Computed values

rhombohedral SnSiC2 (space group R3m, rhombohedral), (11-20) surface plane, 6.7-Å-thick slab by PET-OMat-S (machine-learned potential) → surface energy per unit area 1.77 J/m^2
CdHgTe2 (space group Pmn21), (100) surface, 4.6 Å film by PET-OMat-S+D3(BJ) (machine-learned potential) → surface energy per unit area 0.26 J/m^2
Ni, (111) surface plane, 6.0-Å-thick slab by DFT-PBE (remark: doubtful: it includes the strain energy of another functional's geometry) → surface energy per unit area 1.92 J/m^2; vs observed: Ni (Fm-3m): mean surface energy = 1.86 J/m² (in ultra high vacuum or helium)
orthorhombic NaBiSSe (space group Pmn21, orthorhombic), (100) surface plane, 6.3-Å-thick slab by SevenNet-0 (machine-learned potential) → surface energy per unit area 0.18 J/m^2
orthorhombic ZnAuGe2 (space group Pmn21, orthorhombic), (100) surface plane, 6.0-Å-thick slab by PET-OMAD-S (machine-learned potential) → surface energy per unit area 0.54 J/m^2
monoclinic InGaO3 (space group C2/m), (001) surface, 11.8 Å film by PET-OMat-S (machine-learned potential) → surface energy per unit area 1.28 J/m^2
Bi2O2Se (space group I4/mmm), (101) surface, 11.1 Å film by PBE+D3(BJ) (remark: doubtful: it includes the strain energy of another functional's geometry) → surface energy per unit area 0.84 J/m^2
trigonal SrCaCu2Sb2 (space group P-3m1, trigonal), (11-20) surface plane, 4.5-Å-thick slab by DFT-PBEsol (remark: doubtful: it includes the strain energy of another functional's geometry) → surface energy per unit area 0.91 J/m^2
tetragonal NbAs (space group I41md, tetragonal), (100) surface plane, 3.4-Å-thick slab by DFT (LDA) (remark: doubtful: it includes the strain energy of another functional's geometry) → surface energy per unit area 2.09 J/m^2
rhombohedral KO3Br (space group R3m, rhombohedral), (11-20) surface plane, 15.1-Å-thick slab by PET-OMat-S (machine-learned potential) → surface energy per unit area 0.10 J/m^2
monoclinic HfTiO4 (space group P21/m, monoclinic), (010) surface plane, 7.3-Å-thick slab by WC (remark: doubtful: it includes the strain energy of another functional's geometry) → surface energy per unit area 0.72 J/m^2
orthorhombic Ni2GeSi (space group Pmn21, orthorhombic), (010) surface plane, 16.0-Å-thick slab by MACE-MPA-0 (machine-learned potential) → surface energy per unit area 1.49 J/m^2
InVO3 (space group Pnma), (001) surface, 10.4 Å film by DFT-r2SCAN (remark: doubtful: it includes the strain energy of another functional's geometry) → surface energy per unit area 1.31 J/m^2
AuSn2Sb2 (space group Aea2), (100) surface, 13.1 Å film by DFT-PBEsol → surface energy per unit area 0.27 J/m^2
Ge2SiC3 (space group Cm), (010) surface, 9.6 Å film by SCAN (remark: doubtful: it includes the strain energy of another functional's geometry) → surface energy per unit area 1.36 J/m^2
monoclinic InGa2Al3Sb6 (space group C2, monoclinic), (100) surface plane, 6.7-Å-thick slab by DFT-PBE → surface energy per unit area 0.52 J/m^2
fluorite CaF2, (111) surface plane, 18.8-Å-thick slab by DFT-PBE → surface energy per unit area 0.41 J/m^2; vs observed: surface energy = 0.45 J/m² (single crystal, (111) face, low temperature, cleavage)
trigonal Ge3C (space group P3m1, trigonal), (11-20) surface plane, 7.1-Å-thick slab by DFT (LDA) → surface energy per unit area 0.57 J/m^2
monoclinic NbP2 (space group C2/m, monoclinic), (100) surface plane, 7.7-Å-thick slab by DFT-PBEsol → surface energy per unit area 2.41 J/m^2
HfTaCrN3 (space group Imm2), (010) surface, 6.5 Å film by DFT-PBEsol → surface energy per unit area 1.39 J/m^2
rhombohedral In2S3 (space group R-3c, rhombohedral), (0001) surface plane, 5.9-Å-thick slab by DFT-PBE (remark: doubtful: it includes the strain energy of another functional's geometry) → surface energy per unit area 0.30 J/m^2
D019 Mg3Sn, (0001) surface plane, 5.2-Å-thick slab by DFT-PBEsol → surface energy per unit area 0.61 J/m^2
marcasite FeTe2, (010) surface plane, 9.2-Å-thick slab by DFT-PBEsol → surface energy per unit area 1.08 J/m^2
hexagonal TiMoN2 (space group P-6m2, hexagonal), (11-20) surface plane, 3.5-Å-thick slab by DFT-PBEsol → surface energy per unit area 1.57 J/m^2
C40 VSi2 (space group P6422), (0001) surface, 4.2 Å film by DFT-PBEsol (remark: doubtful: it includes the strain energy of another functional's geometry) → surface energy per unit area 2.44 J/m^2
orthorhombic TiVO4 (space group Cmmm, orthorhombic), (010) surface plane, 6.5-Å-thick slab by DFT-PBE (remark: doubtful: it includes the strain energy of another functional's geometry) → surface energy per unit area 0.15 J/m^2
CoPd (space group R-3m), (10-10) surface, 3.9 Å film by r²SCAN+rVV10 (remark: doubtful: it includes the strain energy of another functional's geometry) → surface energy per unit area 2.04 J/m^2
monoclinic PdNiGeSi (space group P21/m, monoclinic), (010) surface plane, 5.2-Å-thick slab by DFT-PBEsol → surface energy per unit area 1.59 J/m^2
sphalerite (ZnS), (110) surface plane, 7.6-Å-thick slab by PET-OMat-S (machine-learned potential) → surface energy per unit area 0.41 J/m^2
B2 MgLa, (110) surface plane, 16.8-Å-thick slab by DFT-r2SCAN (remark: doubtful: it includes the strain energy of another functional's geometry) → surface energy per unit area 0.84 J/m^2
tetragonal Au (space group I4/mmm, tetragonal), (001) surface plane, 10.1-Å-thick slab by MACE-MPA-0 (machine-learned potential) → surface energy per unit area 1.07 J/m^2; vs observed: Au (Fm-3m): mean surface energy = 1.4 J/m² (solid-vapor)
Zr2InC MAX phase, (11-20) surface plane, 6.7-Å-thick slab by SevenNet-l3i5 (machine-learned potential) → surface energy per unit area 1.44 J/m^2